First-principles data

According to PBEsol, a sheet of copper germanate has a conduction band minimum below the vacuum level of 6.0 eV.

At the LDA level, the (101) surface of CaLaCo4Ge4 [P4/mmm] (14.8 Å film) (remark: doubtful: it includes the strain energy of another functional's geometry) shows a surface formation energy of 1.7 J/m2.

At the HSE06 level, Rh5Al [#123] shows a DOS within ~0.2 eV of EF of 0.692 states/eV per atom.

According to PBE0, Y substituting for Sc (site 1 of 2) in Sc3InO6 [R-3] (1 in 12) has a computed largest Eg near the Fermi energy of 6.694 eV and a computed occupied-unoccupied gap of 6.694 eV.

At the PBEsol level, germanium incorporated on the silicon sublattice (site 2 of 2) in CaPd3Si2 [#44] (1 out of 12) shows a DOS within ~0.4 eV of EF of 0.376 states/eV per atom.

At the HISS level, an ordered Cd0.25Zn0.75Te(11-20) slab [#160] (4.4-Å-thick slab) shows a computed lowest direct bandgap of 3.365 eV.

According to LDA, nitrogen incorporated on the sulfur sublattice (site 5 of 5) in Cd4Zn2S5Te [#1] (1 out of 10) has a computed occupied-unoccupied gap of 0.000 eV.

According to DD-PBE0, aluminum incorporated on the vanadium sublattice in zircon lutetium orthovanadate (1 out of 6) has a computed largest Eg near the Fermi energy of 2.858 eV, a computed occupied-unoccupied gap of 0.000 eV, a total spin magnetic moment of the cell of 2 μ_B and a largest on-site spin moment of 0.396 μ_B. Measurements on undoped LuVO4 (I41/amd) find a band gap of 3.8 eV (single crystal).

At the HSE06 level, cadmium incorporated on the aluminum sublattice (site 2 of 4) in ScHf3Al8 [#8] (1 out of 24) shows a substitution energy E_sub of 0.9 eV.

According to r2SCAN, Al substituting for B in K3YB2O6 [Pnnm] (12.5% Al) has a computed largest Eg near the Fermi energy of 3.453 eV and a computed occupied-unoccupied gap of 3.453 eV.

According to HSE06, a Ni2Al5(001) slab [#15] (13.2-Å-thick slab) (remark: doubtful: it includes the strain energy of another functional's geometry) has a surface formation energy of 1.7 J/m2.

At the optB86b-vdW level, a neutral Mo vacancy (next to 4 Se and 2 Te) in TaMoSe3Te [Pmm2] (24-atom cell) (remark: doubtful: the cells may differ in a second way, such as a distortion that only some of them made, so their differences needn't come from the stated change) shows a DOS within ~0.4 eV of EF of 0.451 states/eV per atom.

At the PBEsol level, a (110) film of TaNi2Al (~13 Å thick, outermost Ni replaced by Co) shows an avg. NN distance rNN of 2.493 Å, a thickness d from the bottommost to the topmost atom of 10.60 Å and a nearest-neighbour separation between a substitutional atom and the host film of 2.395 Å.

According to SOGGA, gallium incorporated on the tin sublattice in Ni6SnSe2 [#8] (1 out of 4) has a DOS within ~0.4 eV of EF of 0.723 states/eV per atom.

At the TASK level, tantalum incorporated on the scandium sublattice in ScPdNiGa [#216] (1 out of 8) shows a DOS within ~0.4 eV of EF of 0.525 states/eV per atom.

According to HSEsol, Ta substituting for Sc in LaScNi4 [F-43m] (1 in 4) has a DOS within ~0.4 eV of EF of 0.527 states/eV per atom.